DFT results

* MgLi2SiTe4 [I-42m, #121]: HSE06 hybrid DFT theoretical smallest direct gap 2.285 eV, median energy of the optical transitions 5.993 eV
* Cu2RhAl3 [P4/mmm, #123], using the Ru2RhAl3 cell parameters: r2SCAN meta-GGA mean distance to the nearest neighbour 2.575 Å, mean distance from the Cu site to its 8 nearest neighbours 2.585 Å
* AgNiI4 [C2, #5]: GAM largest spin moment on one atom 1.160 μB
* Al2S3 [Cm]: SevenNet-0 (machine-learned potential) volume 24.7 Å³/atom
* FrCrS2 [R-3m], spins up-up-down-down: BLYP+U theoretical band gap 1.06 eV
* Al5As2Sb3 [R-3m, #166]: PET-OMAD-S (machine-learned potential) formation energy -0.07 eV/atom
* K6H2ClF3 [Cm, #8]: SevenNet-0 (machine-learned potential) volume 23.0 Å³/atom
* GaAsS4 [I-4, #82], using the InAsS4 cell parameters: DFT (PBEsol) elastic constant C33 33.90 GPa, elastic constant C44 17.26 GPa, Poisson's ratio (Hill average) 0.161, longitudinal speed of sound in a polycrystal 3.095 km/s, transverse speed of sound in a polycrystal 1.968 km/s, elastic Debye temperature 220.0 K
* Sn2ZrPbO6 [P4mm, #99]: DFT (PBEsol) volume 13.9 Å³/atom
* CaFePdGe2 [I-4m2, #119]: HSE06 hybrid DFT (remark: not the ground state) theoretical band gap 0.00 eV
* FeRh4ZnIn2 [P4/mmm, #123]: HSE06 hybrid DFT density of states within about 0.2 eV of the Fermi level 0.155 states/eV per atom, spin polarisation near the Fermi level -26.38 %, largest spin moment on one atom 3.726 μB
* ZrTi2Ta6 [C2/m, #12]: DFT (PBEsol) density 13.18 g/cm³, mean distance to the nearest neighbour 2.784 Å, lattice constant a 9.904 Å, lattice constant b 4.650 Å, lattice constant c 7.157 Å, β of the conventional cell 103.3 °